compound	case	method	remark	result
gaseous InCp	name: (cyclopentadienyl)indium	G0W0@ωB97X-D3(BJ)//ωB97X-D3(BJ)	-	binding energy of occupied level 1 counted down from the HOMO, degenerate levels counted once 8.5 eV
gaseous HfF2(NH2)	name: amidodifluorohafnium	G0W0@ωB97X-D3(BJ)//ωB97X-D3(BJ)	not checked against measurements	binding energy of occupied level 1 counted down from the HOMO, degenerate levels counted once 7.3 eV; binding energy of occupied level 2 counted down from the HOMO, degenerate levels counted once 10.5 eV; binding energy of occupied level 3 counted down from the HOMO, degenerate levels counted once 13.6 eV; binding energy of occupied level 4 counted down from the HOMO, degenerate levels counted once 14.6 eV; binding energy of occupied level 5 counted down from the HOMO, degenerate levels counted once 15.0 eV; binding energy of occupied level 6 counted down from the HOMO, degenerate levels counted once 15.0 eV
gaseous BCl(NEtMe)	name: chloro(ethylmethylamido)boron	G0W0@ωB97X-D3(BJ)//ωB97X-D3(BJ)	not checked against measurements	binding energy of occupied level 1 counted down from the HOMO, degenerate levels counted once 8.1 eV; binding energy of occupied level 2 counted down from the HOMO, degenerate levels counted once 9.9 eV; binding energy of occupied level 3 counted down from the HOMO, degenerate levels counted once 11.8 eV; binding energy of occupied level 4 counted down from the HOMO, degenerate levels counted once 12.2 eV; binding energy of occupied level 5 counted down from the HOMO, degenerate levels counted once 12.4 eV; binding energy of occupied level 6 counted down from the HOMO, degenerate levels counted once 12.9 eV
gaseous Ir(PMe3)	name: (trimethylphosphine)iridium	G0W0@ωB97X-D3(BJ)//ωB97X-D3(BJ)	not checked against measurements	binding energy of occupied level 1 counted down from the HOMO, degenerate levels counted once 6.5 eV; binding energy of occupied level 2 counted down from the HOMO, degenerate levels counted once 6.9 eV; binding energy of occupied level 3 counted down from the HOMO, degenerate levels counted once 7.3 eV; binding energy of occupied level 4 counted down from the HOMO, degenerate levels counted once 7.3 eV; binding energy of occupied level 5 counted down from the HOMO, degenerate levels counted once 7.9 eV; binding energy of occupied level 6 counted down from the HOMO, degenerate levels counted once 11.2 eV
gaseous Si(OMe)3(dmae)	name: (2-dimethylaminoethoxy)trimethoxysilane	G0W0@ωB97X-D3(BJ)//ωB97X-D3(BJ)	-	binding energy of occupied level 1 counted down from the HOMO, degenerate levels counted once 8.5 eV; binding energy of occupied level 2 counted down from the HOMO, degenerate levels counted once 10.5 eV; binding energy of occupied level 3 counted down from the HOMO, degenerate levels counted once 11.0 eV; binding energy of occupied level 4 counted down from the HOMO, degenerate levels counted once 11.5 eV; binding energy of occupied level 5 counted down from the HOMO, degenerate levels counted once 11.8 eV; binding energy of occupied level 6 counted down from the HOMO, degenerate levels counted once 12.0 eV
gaseous BCl2(OiPr)	name: dichloro(isopropoxy)borane	G0W0@ωB97X-D3(BJ)//ωB97X-D3(BJ)	-	binding energy of occupied level 1 counted down from the HOMO, degenerate levels counted once 11.5 eV; binding energy of occupied level 2 counted down from the HOMO, degenerate levels counted once 11.6 eV; binding energy of occupied level 3 counted down from the HOMO, degenerate levels counted once 12.0 eV; binding energy of occupied level 4 counted down from the HOMO, degenerate levels counted once 12.2 eV; binding energy of occupied level 5 counted down from the HOMO, degenerate levels counted once 12.4 eV; binding energy of occupied level 6 counted down from the HOMO, degenerate levels counted once 13.1 eV
gaseous AlMe(OiPr)	name: isopropoxo(methyl)aluminium	G0W0@ωB97X-D3(BJ)//ωB97X-D3(BJ)	not checked against measurements	binding energy of occupied level 1 counted down from the HOMO, degenerate levels counted once 7.5 eV; binding energy of occupied level 2 counted down from the HOMO, degenerate levels counted once 10.4 eV; binding energy of occupied level 3 counted down from the HOMO, degenerate levels counted once 10.6 eV; binding energy of occupied level 4 counted down from the HOMO, degenerate levels counted once 10.8 eV; binding energy of occupied level 5 counted down from the HOMO, degenerate levels counted once 11.1 eV; binding energy of occupied level 6 counted down from the HOMO, degenerate levels counted once 11.8 eV
gaseous TaCl3(NEtMe)	name: trichloro(ethylmethylamido)tantalum	G0W0@ωB97X-D3(BJ)//ωB97X-D3(BJ)	not checked against measurements	binding energy of occupied level 1 counted down from the HOMO, degenerate levels counted once 6.9 eV; binding energy of occupied level 2 counted down from the HOMO, degenerate levels counted once 9.6 eV; binding energy of occupied level 3 counted down from the HOMO, degenerate levels counted once 11.4 eV; binding energy of occupied level 4 counted down from the HOMO, degenerate levels counted once 11.6 eV; binding energy of occupied level 5 counted down from the HOMO, degenerate levels counted once 11.9 eV; binding energy of occupied level 6 counted down from the HOMO, degenerate levels counted once 12.3 eV
gaseous Sn(iPr)(NMe2)2	name: bis(dimethylamido)(isopropyl)tin	G0W0@ωB97X-D3(BJ)//ωB97X-D3(BJ)	not checked against measurements	binding energy of occupied level 1 counted down from the HOMO, degenerate levels counted once 6.9 eV; binding energy of occupied level 2 counted down from the HOMO, degenerate levels counted once 7.6 eV; binding energy of occupied level 3 counted down from the HOMO, degenerate levels counted once 8.1 eV; binding energy of occupied level 4 counted down from the HOMO, degenerate levels counted once 8.3 eV; binding energy of occupied level 5 counted down from the HOMO, degenerate levels counted once 9.0 eV; binding energy of occupied level 6 counted down from the HOMO, degenerate levels counted once 9.4 eV
gaseous Ru(cod)(CO)2	name: dicarbonyl(1,5-cyclooctadiene)ruthenium	G0W0@ωB97X-D3(BJ)//ωB97X-D3(BJ)	not checked against measurements	binding energy of occupied level 1 counted down from the HOMO, degenerate levels counted once 7.4 eV; binding energy of occupied level 2 counted down from the HOMO, degenerate levels counted once 7.5 eV; binding energy of occupied level 3 counted down from the HOMO, degenerate levels counted once 8.2 eV; binding energy of occupied level 4 counted down from the HOMO, degenerate levels counted once 8.7 eV; binding energy of occupied level 5 counted down from the HOMO, degenerate levels counted once 9.6 eV; binding energy of occupied level 6 counted down from the HOMO, degenerate levels counted once 10.2 eV
gaseous InFBr2	name: dibromofluoroindium	G0W0@ωB97X-D3(BJ)//ωB97X-D3(BJ)	-	binding energy of occupied level 1 counted down from the HOMO, degenerate levels counted once 11.4 eV
gaseous Et2S	name: diethyl sulfide	G0W0@ωB97X-D3(BJ)//ωB97X-D3(BJ)	-	binding energy of occupied level 1 counted down from the HOMO, degenerate levels counted once 8.6 eV; binding energy of occupied level 2 counted down from the HOMO, degenerate levels counted once 10.9 eV; binding energy of occupied level 3 counted down from the HOMO, degenerate levels counted once 12.0 eV; binding energy of occupied level 4 counted down from the HOMO, degenerate levels counted once 12.9 eV; binding energy of occupied level 5 counted down from the HOMO, degenerate levels counted once 13.2 eV; binding energy of occupied level 6 counted down from the HOMO, degenerate levels counted once 13.5 eV